Q: What does r2SCAN+rVV10 give for Cs3KHg2Cl8 [P-3m1]?
A: The formation energy is -1.68 eV/atom.

Q: What does r²SCAN give for RbBaCoH₆ [F-43m, cubic]?
A: The shortest Co–H distance is 1.55 Å, the shortest Ba–H distance is 2.85 Å and the shortest Rb–H distance is 2.85 Å.

Task: estimate the r2SCAN+rVV10 shifted to the HSE06 gap result for C₁₄H₁₃BrO₃ [P-1, triclinic].
Answer: refractive index n (λ → ∞) 1.73, electronic dielectric constant 2.98, real part of the complex refractive index at 589 nm 1.76, birefringence Δn at long wavelengths 0.222, birefringence at 589 nm 0.246 and Abbe value 30

Q: What does r²SCAN give for AlZr6N4 [Cmcm] (remark: metallic, and in good metals electrons carry most of the heat)?
A: The electronic thermal conductivity from the Wiedemann–Franz law at 300 K is 11 W/(m·K), the Pugh ratio (K/G) is 1.67, the longitudinal sound velocity vL is 7.16 km/s, the transverse sound velocity is 4.13 km/s, the mean sound velocity vm is 4.59 km/s, the θD is 561 K and the minimum lattice thermal conductivity κ_min is 1.5 W/(m·K).

Task: estimate the r²SCAN result for M-EuTaO₄.
Answer: n(Eu 5d) per atom summed over filled states 1.1, occupied Eu 5d band center relative to the valence band maximum -3.23 eV, n(Eu 4f) per atom summed over filled states 6.2, occupied Eu 4f band center relative to the valence band maximum -0.91 eV, n(Ta 5d) per atom summed over filled states 2.4 and occupied Ta 5d band center relative to the valence band maximum -3.74 eV

Task: estimate the r²SCAN result for La₂Ir₄ZnAs₃ [P-4m2, tetragonal].
Answer: CIELAB lightness 74, CIE a* 1, b* 0.00 and C* value in CIELAB color space 1

Q: What does HSE06 give for C₁₂H₉Cl₂N₅OZn₂ [C2/c, monoclinic]?
A: The calculated smallest valence-to-conduction band separation at the same k-point is 4.24 eV and the calculated energy gap including spin-orbit interaction is 4.22 eV.

Task: estimate the r2SCAN+U result for Mn₇CrO₁₆ [P2/m, monoclinic].
Answer: Cr local moment 1.80 μB

Q: What does r²SCAN give for BaSrGdSbO6 [P-1]?
A: The conduction-band effective mass is 0.50 m_0.

Q: What does r2SCAN+rVV10 give for C₉H₁₂O₈Zn [P-1, triclinic]?
A: The shortest H–O distance is 0.98 Å, the shortest H–C distance is 1.08 Å, the shortest C–O distance is 1.26 Å, the nearest-neighbour C–C distance is 1.39 Å and the shortest Zn–O distance is 1.95 Å.

Q: What does r²SCAN give for SmTiGe [P4/nmm] (remark: metallic, and in good metals electrons carry most of the heat)?
A: The Pugh ratio (K/G) is 1.55, the longitudinal sound velocity vL is 4.80 km/s, the transverse sound velocity is 2.83 km/s, the mean sound velocity vm is 3.13 km/s, the θD is 333 K and the minimum lattice thermal conductivity κ_min is 0.74 W/(m·K).

Task: estimate the r²SCAN result for SrCuGaGe₂ [I-4m2, tetragonal].
Answer: n(Ge 4s) per atom summed over filled states 1.4, mean energy of the filled germanium 4s states measured from the Fermi level -9.25 eV, n(Ge 4p) per atom summed over filled states 3.3 and mean energy of the filled germanium 4p states measured from the Fermi level -3.49 eV

Task: estimate the r2SCAN+rVV10 shifted to the HSE06 gap result for Na₂In₂SnSe₆ [C2/m, monoclinic].
Answer: refractive index n (λ → ∞) 2.62, electronic dielectric constant 6.87, real part of the complex refractive index at 589 nm 2.95, birefringence Δn at long wavelengths 0.194, birefringence at 589 nm 0.383 and direct absorption onset at α = 1 μm⁻¹ 2.11 eV

Task: estimate the r²SCAN result for Sc₅Re₂C₇ [Cmmm, orthorhombic].
Answer: bare conduction-electron plasma energy Ep 2.97 eV, minimum unscreened plasma energy over polarizations 1.15 eV, lowest plasmon energy ħω_pl 20.55 eV, fraction of incident sunlight absorbed by an opaque specimen 54 %, visible transmittance T_vis at a film thickness of 10 nm 29 % and width of the hyperbolic region 0.06 eV

Task: estimate the r2SCAN+U result for Ba₂CuCr₂F₁₄ [C2/c, monoclinic].
Answer: formation energy -3.07 eV/atom

Task: estimate the r2SCAN+rVV10 result for C2H16N2Na4O16P4Zn [P-1].
Answer: E_hull 81 meV atom⁻¹, crystal binding energy relative to isolated atoms 4.29 eV/atom and ρ_calc 2.46 g/cm³